Calculations on an isolated Rh⁰–Sb⁰ atom pair (for the lowest-energy unrestricted determinant found) with scalar-relativistic r2SCAN yield a ⟨S²⟩ at 1.4 Å of 2.01, a ⟨S²⟩ at 1.5 Å of 0.00, a ⟨S²⟩ at 1.6 Å of 0.00, a ⟨S²⟩ at 1.8 Å of 0.00, a ⟨S²⟩ at 2 Å of 0.00 and a ⟨S²⟩ at 2.2 Å of 0.03.
Calculations on an isolated Fe⁰–Cs⁰ atom pair (for the lowest-energy unrestricted determinant found) with scalar-relativistic r2SCAN yield a ⟨S²⟩ at 0.3 Å of 0.75, a ⟨S²⟩ at 0.35 Å of 3.76, a ⟨S²⟩ at 0.4 Å of 0.75, a ⟨S²⟩ at 0.45 Å of 0.75, a ⟨S²⟩ at 0.5 Å of 0.76 and a ⟨S²⟩ at 0.6 Å of 0.76.